Simulation summary

reduced-density amorphous InGaZnO4 (ρ = 5.24 g cm⁻³), In atom (bonded to 5 O at 2.01 to 2.23 Å), pristine structure from quench run 3 / HSE06 on r2SCAN geometries (remark: such values missed their lab check, which had only other elements; a learned potential made the glass) / nuclear quadrupole interaction constant C_Q(¹¹⁵In) -370 MHz